Computed values

At the PBEsol level, SrAs (P6̄2m) shows a net spin moment of 0.00 μB per atom.
According to r2SCAN, BaSrTi2O6 (Cm) has a net spin moment of 0.00 μB per atom.
At the r2SCAN level, LaRuIr2Si2 (Cmmm) shows a net spin moment of 0.00 μB per atom.
At the r2SCAN level, CuZnAsSe₄ (I4̄) shows a net spin moment of 0.00 μB per atom.
At the r²SCAN+rVV10 level, Sc₃RhO₆ (R3̄) shows a net spin moment of 0.00 μB per atom.
At the r²SCAN+rVV10 level, InSn₂IBr₄ (I4/mcm) shows a net spin moment of 0.00 μB per atom.
At the r²SCAN+rVV10 level, BaBr₂ (P3̄m1) shows a net spin moment of 0.00 μB per atom.
At the r2SCAN level, LiZnAs (P6₃mc) shows a net spin moment of 0.00 μB per atom.
At the HSE06 level, Na₂Cu₂ZrS₄ (C2/m) shows a net spin moment of 0.00 μB per atom.
At the r2SCAN level, K₂PtF₆ (P3̄m1) shows a net spin moment of 0.00 μB per atom.
At the r2SCAN level, Cs₂SbI₅ (P4/mmm) shows a net spin moment of 0.00 μB per atom.
According to r2SCAN, SrPt₃Al₂ (P6/mmm) has a net spin moment of 0.00 μB per atom.
According to r2SCAN, Ti₂MoGeC₂ (P6₃/mmc) has a net spin moment of 0.00 μB per atom.
At the r2SCAN level, RhGaAl₂ (P4₂/mnm) shows a net spin moment of 0.00 μB per atom.
At the r²SCAN+rVV10 level, K₂PtTe (Cmcm) shows a net spin moment of 0.00 μB per atom.
At the r²SCAN+D4 level, Lu2Se2ClF (P21/m) shows a net spin moment of 0.00 μB per atom.
According to r²SCAN+rVV10, NaLa₃S₄ (Pm3̄m) has a net spin moment of 0.00 μB per atom.
According to r2SCAN, Zr₆ReSb₂ (P6̄2m) (remark: the magnetic order is undecided) has a net spin moment of 0.07 μB per atom.
At the r²SCAN+rVV10 level, PbUO₄ (R3̄m) shows a net spin moment of 0.00 μB per atom.
According to r2SCAN, RbLiSiO₃ (Cc) has a net spin moment of 0.00 μB per atom.
According to r2SCAN, ThHfO4 (C2/c) has a net spin moment of 0.00 μB per atom.
According to r2SCAN, Sr₂GaTaO₆ (Fm3̄m) has a net spin moment of 0.00 μB per atom.
At the r2SCAN level, Pd₂Ga (Pnma) shows a net spin moment of 0.00 μB per atom.
At the r²SCAN+rVV10 level, Sn₂OF₂ (P2₁/m) shows a net spin moment of 0.00 μB per atom.
According to r2SCAN, Hf6Ni16Si7 (Fm-3m) has a net spin moment of 0.00 μB per atom.
According to r2SCAN, LuAcS3 (Pnma) has a net spin moment of 0.00 μB per atom.
At the r2SCAN level, Na₂AgSbS₃ (P2₁/m) shows a net spin moment of 0.00 μB per atom.
At the r²SCAN+rVV10 level, YAlI (P3̄m1) shows a net spin moment of 0.00 μB per atom.
According to r²SCAN+rVV10, NaCu₂S₂ (R3̄m) has a net spin moment of 0.02 μB per atom.
At the r2SCAN level, CsBaInI₄ (P2₁2₁2₁) shows a net spin moment of 0.00 μB per atom.
According to r2SCAN, CeNiSn (F4̄3m) has a net spin moment of 0.00 μB per atom.
At the r2SCAN level, YZn4Al4P8 (P-3m1) shows a net spin moment of 0.00 μB per atom.